Relaxed structures from a DFT study of these cases:
- an O vacancy with added S near the interface of amorphous Al2O3 on amorphous SiO2
- an O vacancy near the interface of amorphous Al2O3 on amorphous SiO2

They can include metastable forms and reference structures, such as a clean host or a free molecule. Learned potentials proposed many of the starting structures, and made any amorphous part.

A periodic cell (Al52O147SSi35), relaxed in r2SCAN:
235
Lattice="11 0 0 0 11 0 0 0 24.3453" pbc="T T T"
Al 2.382 8.409 0.04
Al 5.341 1.001 0.132
Al 2.488 2.91 0.141
O 2.865 6.341 0.203
Si 7.112 7.424 0.237
O 1.035 1.949 0.347
Si 8.887 5.163 0.403
O 4.187 8.702 0.352
O 4.067 2.167 0.505
Al 5.982 4.824 0.576
O 2.381 10.293 0.584
Al 0.875 0.21 0.732
Al 10.507 2.812 0.822
O 9.427 1.539 1.143
O 7.636 4.352 1.124
O 6.054 6.55 1.169
Al 9.832 7.768 1.229
O 8.073 8.318 1.24
O 9.523 6.044 1.646
Al 3.83 10.004 1.611
O 5.124 0.194 1.736
O 1.853 8.002 1.69
O 2.622 3.702 1.768
Al 2.37 6.319 1.935
O 5.423 4.117 2.071
Al 4.158 2.956 2.179
O 10.911 3.541 2.38
Al 8.493 1.27 2.534
O 0.616 10.866 2.481
O 10.496 8.548 2.593
Al 7.391 9.1 2.827
O 7.482 10.842 2.769
O 1.173 5.539 2.948
Al 5.421 6.783 2.909
O 5.775 8.476 2.936
Al 1.245 9.193 2.868
Al 7.12 4.114 2.987
Al 10.309 5.144 2.98
O 7.076 2.276 3.088
Al 1.5 3.688 3.2
O 3.676 6.439 3.179
O 3.054 9.877 3.178
Al 5.917 0.867 3.255
O 4.411 2 3.63
O 8.753 4.366 3.677
Al 0.319 0.879 3.89
O 9.6 1.367 3.926
O 1.652 1.999 3.892
O 6.366 5.622 3.917
O 8.359 8.399 4.09
O 10.137 6.28 4.3
Al 10.176 8.008 4.321
O 2.755 4.075 4.433
O 0.969 8.544 4.499
Al 3.853 10.282 4.684
O 5.537 10.84 4.678
Al 3.022 5.761 4.777
Al 3.154 2.343 4.987
Al 9.396 2.429 5.333
O 10.859 3.385 5.348
Al 9.118 5.207 5.329
O 0.25 10.905 5.421
O 2.99 0.536 5.601
O 3.538 8.801 5.614
O 4.403 5.715 5.812
Al 6.219 5.951 5.753
Al 7.883 8.235 5.819
O 8.355 3.67 6.038
O 7.999 6.403 6.008
Al 1.846 8.329 5.964
O 1.981 6.59 6.121
O 7.961 10.071 6.103
Al 6.478 0.045 6.23
O 6.091 7.739 6.15
O 9.841 8.372 6.152
Al 9.684 10.486 6.373
Al 1.583 0.153 6.577
O 6.537 1.679 6.635
O 9.502 1.293 6.666
O 3.53 2.966 6.681
O 10.29 5.499 6.704
Al 4.705 8.513 6.888
Al 10.98 3.95 6.984
O 6.101 4.612 7.022
Al 7.114 3.183 7.156
Al 4.34 4.558 7.262
O 1.656 9.515 7.345
O 5.577 9.99 7.253
Al 9.791 6.916 7.59
O 1.254 1.474 7.676
O 1.545 4.24 7.66
Al 1.836 5.952 7.842
O 10.086 10.541 8.12
Al 2.513 2.814 8.236
Al 10.489 1.36 8.287
O 10.118 3.149 8.338
O 3.544 5.885 8.325
O 8.647 8.127 8.377
O 0.441 6.971 8.454
O 3.961 8.747 8.519
O 8.737 5.724 8.777
O 7.367 3.318 8.959
O 4.253 3.628 8.969
Al 2.383 9.368 9.017
Al 5.669 9.6 8.995
Al 8.885 9.721 9.091
O 7.291 10.399 9.301
Al 8.99 4.066 9.352
Al 7.726 7.019 9.406
O 6.194 7.926 9.635
O 5.013 0.11 9.702
Al 5.832 3.649 9.834
O 1.94 2.726 9.93
O 2.382 10.847 9.966
O 10.802 1.146 10.146
Al 3.718 5.325 10.118
O 1.761 5.431 10.146
Al 0.671 6.839 10.23
O 1.878 8.177 10.312
O 5.615 5.287 10.397
Al 6.622 0.643 10.492
Al 1.569 1.246 10.805
O 8.251 1.238 10.858
O 9.779 4.098 10.912
S 9.836 9.52 11.025
O 5.874 2.384 11.092
O 7.76 6.743 11.14
O 3.99 6.852 11.124
Al 3.994 10.811 11.1
Si 9.649 0.555 11.208
Al 5.843 6.962 11.231
O 10.326 6.974 11.244
Al 1.523 3.955 11.271
Si 2.916 7.962 11.627
O 3.325 4.143 11.683
O 3.668 9.308 11.871
O 5.799 10.884 11.921
O 3.072 0.972 12.058
O 0.955 2.378 12.201
O 7.59 3.902 12.195
Si 9.021 6.999 12.186
Si 9.154 4.253 12.403
Si 6.412 2.924 12.589
O 0.915 4.939 12.609
O 10.106 0.771 12.742
O 1.996 7.367 12.794
O 5.993 7.737 12.805
O 9.158 5.69 13.106
O 8.57 8.141 13.239
O 5.312 3.851 13.33
Si 3.705 4.013 13.28
Si 10.814 2.083 13.359
Si 6.083 0.202 13.484
O 6.841 1.651 13.492
O 9.758 3.259 13.488
Si 1.643 5.968 13.579
Si 3.234 1.084 13.693
Si 7.061 8.366 13.829
O 3.122 2.669 14.004
O 3.077 5.295 14.053
O 6.895 9.983 14.111
O 4.642 0.458 14.169
O 2.118 0.188 14.431
O 0.679 6.382 14.787
O 0.214 1.792 14.886
O 6.976 7.708 15.299
Si 1.081 0.635 15.597
O 0.209 10.408 16.136
Si 10.976 6.517 16.216
O 10.357 8.001 16.429
O 9.78 5.446 16.457
O 1.897 1.271 16.814
Si 6.83 7.829 16.892
Si 10.669 9.359 17.243
O 1.118 6.263 17.322
O 5.378 7.236 17.282
O 7.035 9.411 17.34
O 8.129 1.183 17.61
O 7.795 6.742 17.603
O 1.68 3.708 17.672
Si 8.832 5.524 17.779
O 3.157 8.255 17.901
O 8.185 4.016 17.971
O 9.408 9.964 18.028
Si 1.876 2.185 18.126
Si 7.931 10.584 18.086
Si 1.834 5.197 18.278
O 3.395 5.635 18.311
Si 4.181 7.064 18.313
O 0.702 9.041 18.429
Si 7.998 2.518 18.597
O 3.293 2.004 18.893
O 9.745 6.051 19.018
Si 2.196 8.982 18.968
O 0.741 1.638 19.175
O 6.511 2.293 19.238
O 2.704 10.476 19.2
O 7.279 10.774 19.572
O 1.09 5.171 19.728
Si 3.334 0.754 19.928
O 9.046 2.411 19.858
O 4.676 7.258 19.86
Si 6.335 0.964 20.173
O 4.836 0.415 20.279
Si 10.657 5.696 20.308
O 2.295 8.119 20.34
Si 0.777 1.355 20.789
O 9.687 4.676 21.102
Si 3.621 7.528 21.068
O 2.349 1.126 21.186
Si 9.598 3.098 21.234
O 10.875 0.12 21.283
O 0.005 6.781 21.419
O 0.124 2.624 21.534
O 6.65 1.376 21.673
O 3.332 6.202 21.927
O 4.268 8.64 22.047
O 9.919 8.934 22.114
O 8.656 2.735 22.49
Si 10.064 10.473 22.544
Si 0.017 7.848 22.616
O 8.603 0.12 22.776
Si 7.724 1.467 22.858
O 1.523 8.353 22.915
O 2.474 4.067 23.248
Si 3.408 5.366 23.303
Si 5.039 9.154 23.337
O 5.118 10.726 23.362
O 6.451 8.365 23.489
O 4.944 4.915 23.592
O 7.994 6.243 23.869
O 10.826 10.498 23.951
O 10.499 7.357 24.068
O 6.877 1.721 24.208
O 10.005 4.194 24.213

A periodic cell (Al52O147SSi35, charge +1, net moment 1 μB), relaxed in r2SCAN:
235
Lattice="11 0 0 0 11 0 0 0 24.3453" pbc="T T T"
Al 2.407 8.388 0.046
Al 5.362 1.02 0.136
Al 2.517 2.934 0.163
O 2.901 6.352 0.205
Si 7.129 7.42 0.259
O 1.071 1.968 0.385
Si 8.918 5.161 0.418
O 4.211 8.703 0.384
O 4.085 2.176 0.537
Al 6.031 4.818 0.602
O 2.393 10.29 0.592
Al 0.902 0.225 0.744
Al 10.536 2.821 0.844
O 9.451 1.558 1.178
O 7.682 4.357 1.172
O 6.076 6.549 1.2
Al 9.849 7.786 1.228
O 8.086 8.313 1.269
O 9.584 6.05 1.645
Al 3.846 10.029 1.601
O 5.154 0.206 1.748
O 1.867 7.983 1.698
O 2.659 3.74 1.792
Al 2.408 6.306 1.945
O 5.466 4.119 2.104
Al 4.19 2.971 2.199
O 10.945 3.562 2.399
O 0.641 10.868 2.494
Al 8.521 1.274 2.56
O 10.516 8.554 2.6
Al 7.416 9.104 2.841
O 7.507 10.847 2.791
Al 5.456 6.778 2.934
Al 1.27 9.191 2.86
Al 7.159 4.117 3.014
Al 10.347 5.163 3
O 1.217 5.55 3.001
O 5.813 8.468 3
O 7.11 2.28 3.129
Al 1.533 3.695 3.222
O 3.712 6.433 3.199
O 3.079 9.878 3.174
Al 5.944 0.875 3.262
O 4.435 2.004 3.65
O 8.793 4.377 3.714
Al 0.342 0.878 3.895
O 1.673 2.003 3.914
O 9.627 1.369 3.954
O 6.4 5.621 3.96
O 8.395 8.422 4.114
O 10.167 6.295 4.33
Al 10.202 8.022 4.323
O 2.786 4.066 4.47
O 0.988 8.558 4.506
Al 3.88 10.289 4.67
O 5.563 10.854 4.694
Al 3.051 5.757 4.785
Al 3.18 2.341 5.006
Al 9.434 2.435 5.351
O 10.895 3.388 5.386
Al 9.152 5.222 5.354
O 0.263 10.905 5.436
O 3.022 0.535 5.608
O 3.563 8.81 5.611
O 4.428 5.7 5.843
Al 6.243 5.947 5.784
Al 7.896 8.244 5.821
O 8.028 6.416 6.049
Al 1.875 8.329 5.958
O 8.398 3.679 6.072
O 2.012 6.592 6.135
O 7.973 10.076 6.143
Al 6.497 0.067 6.235
O 6.117 7.739 6.179
O 9.859 8.381 6.181
Al 9.706 10.473 6.387
Al 1.609 0.154 6.564
O 9.526 1.292 6.694
O 6.548 1.691 6.689
O 3.544 2.95 6.732
O 10.309 5.51 6.754
Al 4.73 8.525 6.874
Al 0.002 3.955 7.013
O 6.125 4.613 7.09
Al 7.159 3.189 7.172
Al 4.349 4.545 7.285
O 1.677 9.521 7.34
O 5.594 10.01 7.266
Al 9.811 6.98 7.588
O 1.274 1.449 7.692
O 1.563 4.237 7.7
Al 1.842 5.958 7.85
O 10.064 10.515 8.149
Al 10.515 1.329 8.294
Al 2.497 2.787 8.266
O 10.177 3.136 8.396
O 3.547 5.871 8.355
O 8.646 8.221 8.431
O 0.466 7.015 8.451
O 3.982 8.741 8.509
O 8.771 5.799 8.799
O 7.473 3.341 8.976
O 4.305 3.635 9.03
Al 2.406 9.371 8.991
Al 5.61 9.647 8.991
Al 8.751 9.854 9.084
Al 9.072 4.143 9.348
O 7.221 10.729 9.287
Al 7.743 7.086 9.417
O 4.854 0.093 9.727
O 6.239 8.062 9.68
Al 5.926 3.75 9.784
O 1.91 2.668 9.969
O 2.381 10.812 9.999
O 10.817 0.907 10.116
Al 3.728 5.317 10.13
O 1.719 5.446 10.162
Al 0.672 6.89 10.226
O 1.918 8.196 10.296
O 5.681 5.355 10.389
Al 6.331 0.719 10.453
O 9.133 9.904 10.76
Al 1.541 1.174 10.89
O 9.83 4.198 10.933
O 6.117 2.438 11.041
O 7.788 6.817 11.144
O 4.017 6.854 11.13
O 10.321 7.381 11.146
Al 5.869 7.029 11.245
Al 3.882 10.784 11.165
Si 10.094 0.013 11.318
Al 1.477 3.94 11.257
Si 2.929 7.949 11.624
O 3.309 4.158 11.651
O 3.695 9.278 11.942
O 5.774 10.978 11.944
O 3.098 1.035 12.114
Si 9.063 7.197 12.128
O 0.798 2.312 12.184
O 9.446 1.11 12.316
O 7.672 4.038 12.276
Si 9.25 4.414 12.446
S 0.642 10.133 12.439
Si 6.506 3.027 12.609
O 0.908 4.923 12.616
O 1.948 7.35 12.73
O 6.024 7.818 12.801
O 9.302 5.894 13.045
O 8.589 8.369 13.125
Si 10.517 2.025 13.184
O 5.319 3.898 13.246
Si 3.707 4.083 13.245
Si 6.099 0.307 13.509
O 6.902 1.733 13.478
O 9.808 3.4 13.559
Si 1.624 5.979 13.573
Si 3.251 1.196 13.755
Si 7.094 8.474 13.805
O 3.1 2.782 14.005
O 3.101 5.375 14.005
O 6.887 10.076 14.121
O 4.684 0.613 14.208
O 10.806 1.216 14.532
O 2.2 0.337 14.597
O 0.67 6.42 14.77
O 7.066 7.766 15.248
Si 0.909 0.603 15.542
Si 10.973 6.544 16.213
O 0.415 10.25 16.212
O 9.808 5.44 16.446
O 10.284 7.996 16.445
O 1.279 1.658 16.662
Si 6.877 7.894 16.846
O 5.387 7.402 17.232
O 1.154 6.372 17.285
Si 10.691 9.303 17.306
O 7.13 9.468 17.272
O 7.777 6.749 17.544
O 8.156 1.243 17.59
O 1.762 3.873 17.697
Si 8.836 5.556 17.754
Si 1.713 2.32 18.047
O 8.185 4.059 17.957
O 3.208 8.445 17.978
O 9.472 10.057 18.025
Si 7.977 10.644 18.06
Si 1.878 5.354 18.29
O 3.43 5.812 18.314
Si 4.233 7.229 18.319
O 0.651 8.884 18.521
O 3.18 1.849 18.552
Si 7.998 2.566 18.59
O 9.748 6.131 18.97
Si 2.146 8.985 19.068
O 0.666 1.869 19.211
O 6.506 2.333 19.214
O 2.45 10.511 19.405
O 7.265 10.808 19.519
O 1.107 5.317 19.722
Si 3.262 0.829 19.812
O 9.028 2.466 19.858
O 4.767 7.356 19.863
O 4.778 0.465 20.096
Si 6.295 0.983 20.11
Si 10.651 5.802 20.276
O 2.334 8.053 20.377
Si 0.8 1.53 20.809
O 9.687 4.765 21.046
O 2.417 1.457 21.076
Si 3.696 7.526 21.078
Si 9.53 3.201 21.228
O 0.077 0.184 21.314
O 10.953 6.889 21.392
O 6.578 1.316 21.64
O 0.018 2.679 21.629
O 3.438 6.185 21.925
O 4.281 8.646 22.084
O 9.944 9.061 22.092
O 8.459 2.939 22.408
Si 10.146 10.594 22.521
Si 10.997 7.934 22.604
O 8.727 0.345 22.669
Si 7.685 1.565 22.78
O 1.517 8.37 22.939
O 2.5 4.083 23.263
Si 3.458 5.365 23.313
Si 5.06 9.158 23.367
O 5.121 10.729 23.393
O 6.475 8.372 23.516
O 4.979 4.894 23.632
O 7.997 6.226 23.897
O 10.44 7.419 24.033
O 10.829 10.555 23.97
O 6.878 1.757 24.167
O 10.021 4.18 24.213

A periodic cell (Al52O147SSi35, charge +1, net moment 1 μB), relaxed in r2SCAN:
235
Lattice="11 0 0 0 11 0 0 0 24.3453" pbc="T T T"
Al 2.406 8.376 0.022
Al 5.368 0.981 0.122
Al 2.523 2.898 0.124
O 2.892 6.324 0.175
Si 7.144 7.399 0.226
O 4.211 8.676 0.339
O 1.074 1.936 0.36
Si 8.924 5.137 0.397
O 4.095 2.148 0.504
Al 6.024 4.797 0.568
O 2.4 10.266 0.584
Al 0.903 0.195 0.731
Al 10.543 2.794 0.824
O 7.677 4.329 1.132
O 9.464 1.524 1.156
O 6.09 6.525 1.165
Al 9.869 7.745 1.203
O 8.108 8.292 1.23
O 9.562 6.022 1.64
Al 3.854 9.982 1.591
O 5.149 0.172 1.732
O 1.878 7.969 1.678
O 2.659 3.706 1.754
Al 2.403 6.287 1.91
O 5.461 4.098 2.071
Al 4.191 2.94 2.168
O 10.942 3.532 2.384
Al 8.517 1.247 2.532
O 0.638 10.846 2.483
O 10.524 8.519 2.578
Al 7.424 9.077 2.803
Al 1.271 9.171 2.845
O 7.504 10.82 2.768
Al 5.457 6.757 2.895
O 5.815 8.448 2.946
Al 7.152 4.089 2.98
Al 10.342 5.133 2.98
O 1.214 5.528 2.967
O 7.103 2.253 3.099
Al 5.941 0.843 3.246
Al 1.538 3.67 3.181
O 3.711 6.415 3.159
O 3.082 9.849 3.165
O 4.433 1.979 3.625
O 8.784 4.341 3.69
Al 0.336 0.864 3.885
O 9.612 1.336 3.937
O 1.673 1.982 3.884
O 6.397 5.602 3.926
O 8.393 8.397 4.085
O 10.153 6.266 4.306
Al 10.201 7.994 4.304
O 2.782 4.052 4.429
O 0.981 8.548 4.493
Al 3.035 5.745 4.741
Al 3.869 10.274 4.665
O 5.557 10.824 4.685
Al 3.172 2.327 4.977
Al 9.402 2.398 5.337
Al 9.124 5.189 5.322
O 10.882 3.315 5.384
O 0.262 10.894 5.433
O 3.011 0.523 5.599
O 3.558 8.806 5.622
Al 6.223 5.933 5.748
O 4.406 5.699 5.806
Al 7.887 8.22 5.789
Al 1.867 8.325 5.949
O 8.018 6.394 6.028
O 8.368 3.647 6.055
O 1.99 6.582 6.094
O 6.104 7.724 6.145
O 7.976 10.044 6.128
Al 6.491 0.027 6.23
O 9.852 8.357 6.168
Al 9.704 10.447 6.37
Al 1.605 0.145 6.569
O 9.501 1.255 6.681
O 6.544 1.653 6.67
O 3.526 2.949 6.689
O 10.303 5.468 6.699
Al 4.731 8.514 6.885
Al 10.976 3.917 6.998
O 6.1 4.6 7.04
Al 7.113 3.167 7.159
Al 4.331 4.545 7.248
O 1.661 9.505 7.345
O 5.632 9.968 7.291
Al 9.786 6.893 7.56
O 1.257 1.44 7.7
O 1.536 4.22 7.677
Al 1.827 5.938 7.789
Al 2.51 2.799 8.245
O 10.074 10.521 8.155
Al 10.488 1.339 8.266
O 3.524 5.864 8.32
O 10.122 3.114 8.371
O 0.435 6.943 8.44
O 8.67 8.089 8.435
O 3.971 8.745 8.518
O 8.719 5.678 8.745
O 7.359 3.28 8.974
O 4.228 3.609 8.986
Al 2.396 9.362 9.005
Al 5.658 9.565 9.024
Al 8.86 9.691 9.076
Al 8.975 4.041 9.353
Al 7.679 6.949 9.357
O 7.296 10.317 9.449
O 6.169 7.874 9.614
O 5.01 0.088 9.725
Al 5.817 3.624 9.831
O 1.909 2.704 9.945
O 2.374 10.828 9.99
Al 3.698 5.295 10.107
O 10.789 1.095 10.194
O 1.744 5.407 10.163
Al 0.675 6.812 10.205
O 1.876 8.159 10.285
O 5.606 5.261 10.393
Al 6.58 0.63 10.544
Al 1.598 1.235 10.847
O 8.223 1.191 10.919
O 9.745 4.111 10.927
S 10.166 9.604 10.932
O 5.88 2.385 11.117
O 7.747 6.701 11.098
O 3.976 6.82 11.124
Al 3.983 10.79 11.127
Al 5.824 6.931 11.22
O 10.29 7.122 11.179
Si 9.639 0.626 11.3
Al 1.506 3.943 11.281
Si 2.904 7.936 11.61
O 3.301 4.121 11.692
O 3.667 9.274 11.867
O 5.75 10.897 11.966
O 3.056 0.952 12.086
Si 8.989 7.012 12.129
O 0.925 2.36 12.227
O 7.584 3.916 12.261
Si 9.147 4.28 12.431
Si 6.391 2.943 12.622
O 0.864 4.947 12.59
O 10.055 0.793 12.832
O 1.951 7.358 12.755
O 6.016 7.73 12.782
O 8.567 8.284 13.037
O 9.167 5.749 13.086
O 5.285 3.873 13.341
Si 3.676 4.017 13.291
Si 10.81 2.111 13.427
Si 6.047 0.221 13.529
O 6.809 1.665 13.524
O 9.77 3.304 13.521
Si 1.599 5.972 13.567
Si 3.206 1.085 13.729
Si 7.079 8.399 13.786
O 3.099 2.673 14.015
O 3.03 5.299 14.042
O 6.883 9.997 14.111
O 4.61 0.46 14.218
O 2.074 0.2 14.447
O 0.628 6.41 14.751
O 0.202 1.814 14.945
O 7.114 7.704 15.237
Si 1.065 0.638 15.648
Si 10.967 6.519 16.208
O 0.195 10.404 16.16
O 9.789 5.429 16.437
O 10.338 7.998 16.432
Si 6.889 7.826 16.84
O 1.898 1.267 16.851
O 5.405 7.285 17.188
O 1.148 6.268 17.265
Si 10.68 9.338 17.271
O 7.105 9.405 17.282
O 8.167 1.165 17.61
O 1.749 3.726 17.649
O 7.799 6.71 17.573
Si 8.844 5.5 17.765
O 3.226 8.33 17.897
O 8.204 3.994 17.964
Si 1.908 2.211 18.149
O 9.443 9.948 18.086
Si 7.965 10.569 18.086
Si 1.882 5.225 18.237
O 3.435 5.689 18.243
Si 4.235 7.11 18.262
O 0.739 8.983 18.417
Si 8.019 2.498 18.601
O 3.329 2.002 18.896
O 9.769 6.045 18.985
Si 2.228 8.987 18.979
O 0.768 1.717 19.214
O 6.53 2.262 19.234
O 2.641 10.501 19.259
O 7.279 10.739 19.555
O 1.137 5.204 19.686
O 4.746 7.258 19.812
Si 3.345 0.765 19.949
O 9.063 2.401 19.863
Si 6.343 0.93 20.163
O 4.844 0.375 20.259
Si 10.698 5.708 20.271
O 2.356 8.085 20.32
Si 0.807 1.369 20.818
Si 3.692 7.501 21.032
O 9.754 4.675 21.072
O 2.389 1.19 21.212
Si 9.595 3.108 21.238
O 10.973 0.07 21.268
O 0.023 6.81 21.371
O 0.083 2.572 21.61
O 6.649 1.327 21.67
O 3.403 6.174 21.895
O 4.32 8.611 22.025
O 9.922 8.939 22.128
O 8.579 2.824 22.46
Si 10.116 10.481 22.529
Si 0.033 7.846 22.595
O 8.69 0.204 22.733
Si 7.735 1.494 22.834
O 1.539 8.346 22.9
O 2.509 4.051 23.227
Si 3.45 5.346 23.278
Si 5.069 9.13 23.325
O 5.133 10.702 23.362
O 6.485 8.349 23.488
O 4.978 4.889 23.592
O 8.021 6.21 23.865
O 10.522 7.321 24.041
O 10.852 10.489 23.952
O 6.902 1.707 24.202
O 10.041 4.167 24.208

A periodic cell (Al52O147SSi35, charge +1, net moment 1 μB), relaxed in r2SCAN:
235
Lattice="11 0 0 0 11 0 0 0 24.3453" pbc="T T T"
Al 2.393 8.38 0.033
Al 5.344 0.997 0.132
Al 2.506 2.913 0.153
O 2.878 6.321 0.188
Si 7.147 7.414 0.235
O 4.2 8.672 0.346
O 1.061 1.948 0.383
Si 8.923 5.15 0.417
O 4.072 2.16 0.535
Al 6.023 4.804 0.585
O 2.393 10.265 0.602
Al 0.9 0.205 0.742
Al 10.531 2.812 0.839
O 9.442 1.551 1.161
O 7.675 4.349 1.161
O 6.082 6.54 1.16
Al 9.872 7.746 1.221
O 8.115 8.301 1.239
Al 3.861 9.982 1.602
O 5.146 0.185 1.742
O 9.566 6.024 1.668
O 1.867 7.971 1.688
O 2.638 3.733 1.778
Al 2.39 6.288 1.92
O 5.453 4.109 2.086
Al 4.173 2.966 2.193
O 10.938 3.571 2.39
Al 8.513 1.279 2.548
O 0.639 10.867 2.497
O 10.529 8.54 2.583
Al 7.426 9.107 2.796
Al 1.275 9.188 2.849
O 7.505 10.85 2.777
Al 5.445 6.795 2.88
O 5.81 8.487 2.913
Al 7.141 4.118 3.002
Al 10.328 5.146 3.032
O 1.223 5.556 3.037
O 7.096 2.278 3.122
O 3.707 6.444 3.147
Al 1.522 3.693 3.221
O 3.079 9.866 3.174
Al 5.935 0.864 3.256
O 4.416 1.989 3.638
O 8.773 4.34 3.748
Al 0.328 0.871 3.904
O 9.63 1.407 3.932
O 1.642 2.015 3.939
O 6.391 5.646 3.906
O 8.399 8.428 4.074
O 10.129 6.309 4.326
Al 10.201 8.037 4.314
O 2.802 4.07 4.436
O 0.98 8.584 4.505
Al 3.003 5.781 4.72
Al 3.858 10.32 4.671
O 5.549 10.847 4.697
Al 3.171 2.357 5.003
Al 9.405 2.53 5.288
O 10.862 3.505 5.365
Al 9.112 5.27 5.382
O 0.255 10.921 5.455
O 3.009 0.564 5.62
O 3.559 8.871 5.65
Al 6.192 6.004 5.717
O 4.375 5.767 5.784
Al 7.871 8.271 5.768
O 7.967 6.455 6.028
Al 1.876 8.376 5.96
O 8.385 3.727 6.12
O 1.98 6.628 6.092
O 6.079 7.804 6.079
O 7.985 10.102 6.064
Al 6.504 0.064 6.227
O 9.85 8.403 6.19
Al 9.676 10.532 6.402
Al 1.597 0.19 6.589
O 9.521 1.363 6.625
O 6.534 1.697 6.641
O 3.526 3.001 6.713
O 10.279 5.601 6.765
Al 4.753 8.591 6.899
Al 10.965 4.045 7.007
O 6.073 4.648 6.963
Al 7.065 3.223 7.124
Al 4.33 4.604 7.227
O 5.723 9.995 7.338
O 1.669 9.553 7.362
Al 9.922 7.09 7.599
O 1.256 1.523 7.682
O 1.534 4.29 7.702
Al 1.882 6.003 7.793
Al 10.472 1.425 8.207
O 10.047 10.635 8.16
Al 2.505 2.855 8.261
O 3.574 5.932 8.311
O 10.101 3.217 8.366
O 0.55 7.044 8.455
O 4.007 8.805 8.53
O 8.863 8.194 8.591
O 7.269 3.421 8.924
O 8.806 5.742 8.893
O 4.224 3.679 9.019
Al 2.424 9.408 9.013
Al 5.749 9.55 9.061
Al 8.882 4.075 9.29
Al 7.796 7.065 9.409
Al 9.077 9.791 9.358
O 6.195 7.822 9.57
O 7.375 10.173 9.636
O 5.097 0.118 9.725
Al 5.79 3.646 9.896
O 1.953 2.728 9.986
O 2.441 10.897 9.955
O 10.788 1.327 10.082
Al 3.754 5.379 10.097
O 1.812 5.458 10.172
Al 0.756 6.906 10.226
O 8.205 1.417 10.296
O 1.967 8.213 10.31
Al 6.661 0.599 10.529
O 5.627 5.273 10.479
Al 1.569 1.217 10.838
Si 9.541 1.803 11.012
O 9.52 3.584 11.048
O 7.79 6.781 11.143
O 4.026 6.877 11.136
O 10.342 7.233 11.149
Al 4.026 10.848 11.111
O 5.964 2.476 11.23
Al 5.874 6.951 11.227
S 10.388 9.804 11.156
Al 1.641 3.968 11.278
Si 2.963 7.993 11.643
O 3.362 4.133 11.762
O 3.714 9.342 11.896
O 5.823 10.952 11.979
O 3.079 0.987 12.081
Si 9.061 7.114 12.124
O 0.882 2.27 12.264
O 9.569 1.306 12.529
O 0.88 4.957 12.514
O 7.604 3.958 12.658
Si 9.166 4.249 12.663
Si 6.371 2.96 12.776
O 1.994 7.363 12.759
O 6.024 7.751 12.788
O 9.331 5.78 12.966
O 8.59 8.244 13.162
Si 10.713 2.063 13.422
Si 3.646 4.005 13.377
O 5.245 3.848 13.506
Si 1.572 5.979 13.545
Si 6.065 0.213 13.562
O 6.824 1.656 13.618
Si 3.201 1.072 13.726
O 10.017 3.471 13.758
Si 7.081 8.383 13.82
O 3.027 2.652 14.053
O 2.957 5.279 14.101
O 4.614 0.472 14.214
O 6.865 9.976 14.16
O 2.106 0.14 14.435
O 0.547 6.405 14.695
O 10.92 1.329 14.805
O 7.063 7.66 15.258
Si 1.029 0.461 15.602
Si 10.921 6.461 16.177
O 0.39 10.153 16.229
O 9.752 5.362 16.42
O 10.251 7.906 16.481
O 1.712 1.34 16.734
Si 6.857 7.794 16.855
O 1.138 6.22 17.194
O 5.364 7.287 17.203
Si 10.671 9.213 17.33
O 7.106 9.368 17.293
O 8.138 1.143 17.598
O 7.752 6.659 17.577
O 1.69 3.716 17.657
Si 8.813 5.463 17.756
O 3.157 8.278 17.922
O 8.165 3.963 17.955
O 9.453 9.961 18.05
Si 1.821 2.184 18.09
Si 7.958 10.546 18.076
Si 1.854 5.215 18.22
O 3.413 5.656 18.239
Si 4.199 7.083 18.273
O 0.648 8.81 18.537
Si 7.986 2.47 18.592
O 3.267 1.917 18.771
O 9.746 6.021 18.964
Si 2.165 8.922 19.019
O 0.709 1.685 19.181
O 6.498 2.232 19.225
O 2.546 10.459 19.22
O 7.267 10.714 19.544
O 1.12 5.243 19.672
O 9.036 2.385 19.847
O 4.728 7.23 19.816
Si 3.295 0.723 19.87
Si 6.306 0.892 20.141
O 4.799 0.34 20.184
Si 10.673 5.715 20.261
O 2.357 8.073 20.378
Si 0.776 1.351 20.788
O 2.369 1.189 21.141
O 9.743 4.665 21.055
Si 3.703 7.485 21.054
Si 9.569 3.099 21.218
O 10.961 0.05 21.267
O 10.98 6.817 21.37
O 0.055 2.553 21.585
O 6.606 1.274 21.654
O 3.411 6.162 21.916
O 4.343 8.6 22.032
O 9.898 8.939 22.163
O 8.531 2.826 22.424
Si 10.102 10.487 22.541
Si 0.012 7.84 22.607
O 8.678 0.218 22.733
Si 7.699 1.492 22.81
O 1.518 8.342 22.917
O 2.495 4.05 23.243
Si 3.443 5.339 23.3
Si 5.063 9.137 23.34
O 5.094 10.711 23.381
O 6.492 8.38 23.508
O 4.968 4.876 23.615
O 8.02 6.219 23.881
O 10.846 10.511 23.96
O 10.512 7.304 24.055
O 6.869 1.725 24.177
O 10.021 4.17 24.207
